Calculated properties

HSE06 hybrid DFT run on Cu2InSeS2 (Cc) finished: density of states within about 0.4 eV of the Fermi energy = 0.383 states/eV per atom